When the reaction O-H* + ZnEt2 → O-ZnEt* + C2H6 (ZnEt2 = diethylzinc) at a full inhibitor layer of aniline (bound by aniline + OH* → C6H6N* + H2O; 4.2 per nm²) on a-HfO2 (6.7 OH/nm²) (supercell area 1.19 nm², p_gas = 10 Pa) is calculated with transition-state theory on rev-vdW-DF2//r²SCAN+rVV10 (remark: not checked against measurements; one patch of a glass that a learned potential made; with estimated vibrations), the log10 of the site-normalized net reaction rate in s⁻¹ at 150 °C, with competing channels neglected is -12.7, the log10 of the site-normalized net reaction rate in s⁻¹ at 250 °C, with competing channels neglected is -10.6 and the log10 of the site-normalized net reaction rate in s⁻¹ at 350 °C, with competing channels neglected is -9.2.